| formula | space group | method | permittivity at 633 nm (ε1) | permittivity at 633 nm (ε2) |
|---|---|---|---|---|
| La$_{2}$Ir$_{4}$ZnGa$_{3}$ | P-4m2, No. 115 | DFT-r2SCAN | 1.4 | 23 |
| Ba$_{2}$ScPd$_{3}$Sb$_{4}$ | P-4m2, No. 115 | r²SCAN+rVV10 | 6.0 | 9.9 |
| Ru$_{2}$FeSn | Fm-3m, No. 225 | DFT-r2SCAN | 14 | 27 |
| La$_{5}$B$_{2}$O$_{2}$N$_{4}$ | C2/m, No. 12 | DFT-r2SCAN | 1.3 | 2.6 |
| Ti5Nb5Si6 | Amm2 | DFT-r2SCAN | 3.8 | 27 |
| Pt6AuSn | P4/mmm | DFT-r2SCAN | -7.3 | 27 |
| Mg$_{2}$Pd$_{2}$Zn$_{3}$ | C2/m, No. 12 | DFT-r2SCAN | -17 | 8.9 |
| Zr3RhZn2 | P4/mmm | DFT-r2SCAN | -6.4 | 24 |
| Zr$_{6}$AgIn | Pm-3, No. 200 | DFT-r2SCAN | -17 | 23 |
| Ru$_{5}$AlGe$_{4}$ | P4/mmm, No. 123 | DFT-r2SCAN | 6.1 | 14 |
| Zr$_{2}$MoRh | Fm-3m, No. 225 | DFT-r2SCAN | -2.6 | 25 |
| In12Sn6Bi | R-3m | DFT-r2SCAN | -32 | 25 |
| Sc2Pt9Sb | P4/mmm | DFT-r2SCAN | 18 | 27 |
| Sr2Pd4Ga3Si | P-4m2 | DFT-r2SCAN | -14 | 12 |
| V$_{2}$Ni$_{3}$B$_{2}$ | Cmmm, No. 65 | DFT-r2SCAN | -3.1 | 24 |
| InSb$_{4}$Te$_{7}$ | P-3m1, No. 164 | r²SCAN+rVV10 | 3.7 | 44 |